Within DFT (PBE), a (100)-oriented surface of tetragonal ZrO₂ (slab thickness = 5.4 Å) is found to have an electron affinity of 2.3 eV. When ZrO2 (phase not stated) is measured, the electron affinity is 2.07 eV.